We ran r2SCAN meta-GGA on BaAu2Sn4 in No. 136 and found that its states at Fermi level with spin-orbit coupling is 0.44 per eV per atom.
When La6Ge2Te3S in No. 12 is calculated with r²SCAN+rVV10, the states at Fermi level with spin-orbit coupling is 0.37 per eV per atom.